Compound, Space group, Case, Method, Remark, Fermi-contact hyperfine coupling a for silicon-29 [MHz], b(²⁹Si) (A∥ = a + 2b) [MHz]
beta-Si3N4, -, "Fe_i, charge 0, spin 1, about S6 symmetry, nucleus: Si with 4 N at 1.73 to 1.74 Å, 4.53 Å from the atom with the most spin, mean of 6 alike", DD-PBE0 on HSE06 geometries, the isotropic part lacks core polarization, 0.75, -0.23
diamond cubic Si, Fd-3m, "Zn on Si's site next to interstitial C, charge -1, spin 1/2, about C2v symmetry, nucleus: Si with 4 Si at 2.36 to 2.37 Å, 4.99 Å from the atom with the most spin, mean of 4 alike", r2SCAN on HSE06 geometries, "a lower, rearranged state exists; the isotropic part lacks core polarization", -10.0, -0.24
α-quartz SiO2, P3221, "C on O's site next to C on Si's site, charge -1, spin 1/2, about C1 symmetry, nucleus: Si with 4 O at 1.65 to 1.75 Å and 1 C at 2.08 Å, 2.08 Å from the atom with the most spin", hybrid DFT (HSE06), this charge is never the stable one; the isotropic part lacks core polarization, 29.2, 0.98
4H-SiC, P63mc, "(F_C + V_Si) complex, 4H polytype, charge +2, spin 3/2, on the hexagonal site of Si and the quasi-cubic site of C, about Cs symmetry, nucleus: Si with 4 C at 1.85 to 1.90 Å, 1.85 Å from the atom with the most spin, mean of 2 alike, the lower in isotropic coupling's size of 2 such", hybrid DFT (HSE06), a state with opposed spins is lower; not HSE06's ground state; the isotropic part lacks core polarization, 11.0, 0.13
Si2N2O, Cmc21, "(V_N + V_Si) complex, charge +1, spin 1, about C1 symmetry, nucleus: Si with 2 O at 1.63 to 1.64 Å and 2 N at 1.72 to 1.93 Å, part of the defect, 3.31 Å from the atom with the most spin", r2SCAN on HSE06 geometries, the isotropic part lacks core polarization, -8.39, -1.59
zinc-blende Si0.5Ge0.5, F-43m, "Cu_Si, an ordered alloy, charge 0, spin 1/2, about Cs symmetry, nucleus: Si with 4 Ge at 2.40 to 2.41 Å, 2.4 Å from the atom with the most spin", DD-PBE0 on HSE06 geometries, not the lowest state that a search found; not HSE06's ground state; probably depends on the cell's size; a mean over unlike nuclei or directions; sensitive to the k-mesh; the isotropic part lacks core polarization, -8.73, -3.77